CCSD(T) with measured sublimation enthalpies run on the reaction Mo((CH3)3CN)2Cl2(g) + 3/2 CH3OH(g) → Mo(s) + 2 CH3C(CH3)NH(g) + 3/2 CO(g) + 2 CH4(g) + 2 HCl(g) finished: reaction enthalpy at 298 K = 1.60 eV
r2SCAN run on 2H-aluminium nitride, Si_{Al}-B_{Al} complex, charge 0, C1 symmetry, local vibrational mode: the 3rd highest of 3, mostly of atoms other than the defect's B and Si, in a phonon gap (remark: its lab check passed, but had no case like this) finished: harmonic wavenumber = 601 cm-1, harmonic wavenumber (¹⁰B in place of ¹¹B at the defect's B) = 604 cm-1, harmonic wavenumber (¹⁵N in place of ¹⁴N at an N 1.60 Å from the defect's B) = 593 cm-1
HSE06 run on monoclinic ZrO2 in P21/c, Cl on O's site next to Mg on Zr's site, charge -2, spin 1/2, on the O site with 3 Zr at a mean 2.09 Å, about C1 symmetry, nucleus: Cl with 1 Mg at 2.35 Å and 2 Zr at 2.48 to 2.53 Å, part of the defect, 2.48 Å from the atom with the most spin (remark: the isotropic part lacks core polarization; in a test radical the isotropic part was over 25% off the all-electron value) finished: isotropic ³⁵Cl hyperfine coupling a = -1.28 MHz, axial ³⁵Cl hyperfine coupling b (A∥ = a + 2b) = 0.62 MHz
PBEsol run on Ni3Sn4 in C2/m, Ni3Sn4-type structure, axes b < c < a, β = 105°, in shear on (001) along [010], other stresses relaxed (remark: not checked against measurements) finished: engineering shear strain at the peak stress = 17.5 %
RPBE//rev-vdW-DF2 run on OH adsorbed on Ir(111) with a precoverage of 5.8 CH₃C nm⁻², slab cell with a surface area of 1.03 nm² (remark: the same calculation in rev-vdW-DF2 missed its lab check on clean surfaces) finished: formation energy (against H2O(g) and H2(g)) = 0.82 eV, change in adsorption energy from the clean surface (positive if weaker) = 0.15 eV
PBEsol ΔSCF on r²SCAN geometries run on cubic gallium monophosphide, As_{Ga} defect, charge +2, atom: P with 1 As at 2.35 Å and 3 Ga at 2.42 Å, 2.4 Å from the defect (remark: such values missed their lab check, which had only other elements; metastable, as the same atoms form a lower defect; one k-point can split like atoms by about 0.3 eV; less sure, as charge may have moved towards the hole) finished: core-level P 2p binding-energy shift (relative to the perfect crystal) = 1.23 eV
DD-RSH-CAM run on ordered In₀.₂₅Al₀.₇₅As in P4̄3m, Cu_{In} defect, alloy with ordered site occupancies finished: distance from the Cu atom to its nearest neighbour, As (charge 0) = 2.43 Å, displacement of the Cu atom from the lattice site (charge 0) = 0.16 Å, distance from the Cu atom to its nearest neighbour, As (charge -1) = 2.46 Å, displacement of the Cu atom from the lattice site (charge -1) = 0.01 Å, distance from the Cu atom to its nearest neighbour, As (charge -2) = 2.42 Å, displacement of the Cu atom from the lattice site (charge -2) = 0.00 Å
transition-state theory on r²SCAN+rVV10 run on BSG dielectric containing four boron atoms per 15 silicon atoms (represented by Si₃₀B₈O₇₂), one N2 molecule, at one cell's bottleneck, in a ring of 6 Si, 2 B and 8 O atoms, centred 1.99 Å from the nearest atom of the undisturbed glass, closest contact N to O 2.64 Å (remark: not checked against measurements; the glass is a bond-switching model; may hold only below about 10^5 Pa; uncertain by an order of magnitude or more; a real film may be far more permeable) finished: log10 of the permeability in mol/(m s Pa) (that cell's, dilute gas, 25 °C) = -27.3
RPBE run on diffusion of the interstitial B along the Σ9 (221)[1-10] symmetric tilt grain boundary in CsCl-type NiAl (remark: not checked against measurements; some host atoms leave their sites in the lowest form) finished: segregation energy from the same defect in bulk NiAl (negative if bound) = -1.66 eV
HSE06 + one-dimensional multiphonon theory run on monoclinic hafnium(IV) oxide in P2₁/c, Wᵢ defect, spin magnetic moments of 0 and 1 μB in charge states +2 and +1, respectively (remark: near or past the s-wave limit, so it only shows fast capture; depends on where the coupling is taken; such values missed their lab check badly, and real capture can be far faster) finished: direct multiphonon capture cross-section at 300 K (electron capture at charge +2) = 1.7e-14 cm², direct multiphonon capture cross-section at 150 K (electron capture at charge +2) = 2.6e-14 cm², direct multiphonon capture cross-section at 450 K (electron capture at charge +2) = 1.5e-14 cm², direct multiphonon capture coefficient at 300 K (electron capture at charge +2) = 1.6e-07 cm³/s, activation energy of the capture cross-section near 300 K (electron capture at charge +2) = -0.01 eV
optB86b-vdW on r²SCAN geometries run on dipalladium silicide (Pd₂Si) in P6̄2m, Cu_{Pd} defect, most favorable crystallographically distinct site (remark: not checked against measurements) finished: solution energy (against bulk Cu and bulk Pd) = 0.87 eV
HSE06 on r²SCAN geometries run on amorphous In-Zn oxide (In:Zn = 1:2), O atom (bonded to 2 In and 2 Zn at 1.99 to 2.21 Å), defect-free, quenched sample 5 (remark: such values missed their lab check; a learned potential made the glass) finished: quadrupole coupling C_Q of ¹⁷O = 2.94 MHz
RPBE//r²SCAN+rVV10 run on otherwise clean Ge(001)-2×1, reaction In(CH3)2* → InCH3* + CH3* (decomposition of an adsorbed fragment; the group's CH3 moves to a surface Ge atom that is three or more bonds from its site, and its In atom bonds to a surface Ge atom that is two bonds from its site) at the two atoms of one dimer (Ge-In(CH3)2 and Ge-CH3), 2.56 nm² cell (remark: r2SCAN+rVV10 missed its lab check on barriers; the reference surface relaxed to a lower form) finished: activation barrier = 0.83 eV, reverse barrier = 1.35 eV
r²SCAN+rVV10 run on Si₀.₅Ge₀.₅(100) with OH bonded to each dimer's Si and H bonded to its Ge, alternating from side to side along the dimer row, gain peak (mostly the O-H stretch of hydrogen-bonded OH bonded to Si; the higher in wavenumber of 2 such) in the infrared difference spectrum (after less before, reacting groups only, field normal to the surface, 20 cm-1 line width) of the step O-H* + MoO2Cl2 → O-MoO2Cl* + HCl, 1.2 nm² per periodic cell (remark: not checked against measurements; one random arrangement of the alloy; the product may have lower forms) finished: infrared intensity gained (per cell, as that of one line of the same height) = 23 km/mol
r²SCAN+rVV10 run on Si₂₈B₂₄N₅₄C₈H₁₀ model of amorphous SiBCN with 8 at.% hydrogen, reaction Si-N + CH3OH → Si-OCH3 + H-N of one molecule with one Si-N bond, representative scissile bond of 1.78 Å, attacked Si center 4-fold coordinated by N, departing N 3-fold by Si, angled 111° and 122° from that bond (remark: the glass is a bond-switching model; this glass's gap and easiest reactions may be those of defects) finished: zero-point correction to the energy of the molecule beside the bond before it reacts (relative to the free gas and the empty glass) = 0.15 eV, zero-point correction to the reaction energy (from the free gas and the empty glass) = 0.14 eV
B2GP-PLYP-D3(BJ)//ωB97X-D3(BJ) run on gas-phase dissociation CoCp(C2Me2)(CO) → CoCp(C2Me2) + CO, C2Me2: 2-butyne (remark: not checked against measurements; the double hybrid and the other functionals disagree; a ground state's spin is unsure; spin-contaminated) finished: bond dissociation energy at 0 K = 2.35 eV